Crystal & Symmetry & System & Functional & Highest power factor over relaxation time (600 K) [×10¹⁰ W/(m K² s)] & Highest power factor over relaxation time (900 K) [×10¹⁰ W/(m K² s)] \\
\hline
lithium triniobate & P2$_1$/c & electron transport & HSE06+SOC & 9.9 & 11 \\